DFT results

- GeHfO4 [Cmmm]: GGA-PBE bulk modulus 208 GPa [experiment: GeHfO4 (I41/a): bulk modulus = 242 GPa]
- Bi1 O10 Ta1 V2 [No. 6], at 6 GPa: GGA-PBE volume 13 Å³ per atom